First-principles data

According to DFT-r2SCAN, cubic ZnRuBa4 (space group F-43m, No. 216) (treated as non-magnetic) has a calculated band gap Eg of 0.00 eV. According to DFT-r2SCAN, tetragonal PrLi2BO4 (space group I-42m, No. 121) (remark: 4f levels left out) has a calculated band gap Eg of 4.66 eV. At the DFT-r2SCAN level, trigonal In2Ba2B3N3 (space group P321, No. 150) shows a calculated band gap Eg of 0.00 eV. According to DFT-r2SCAN, rhombohedral Cd2O3 (space group R-3m, No. 166) has a calculated band gap Eg of 0.00 eV. According to DD-r2SCANH with spin-orbit coupling, orthorhombic Be2CuP2N5 (space group Cmc2_1, No. 36) has a calculated band gap Eg of 5.07 eV. At the DFT-HSE06 level, orthorhombic InAcN2 (space group Pna2_1, No. 33) shows a calculated band gap Eg of 1.68 eV. According to r2SCAN+U, monoclinic V4Ti19O48 (space group Cm, No. 8) has a calculated band gap Eg of 1.88 eV. At the DFT-HSE06 level, hexagonal WSi2N4 (space group P6_3/mmc, No. 194) shows a calculated band gap Eg of 2.63 eV.